Simulation summary

PBEsol gives a (11-20) film of CaMgSi (about 9 Å thick (on the ordered crystal's own axes), with Sc for the outermost Mg) a density of states within about 0.2 eV of the Fermi level of 0.940 states/eV per atom.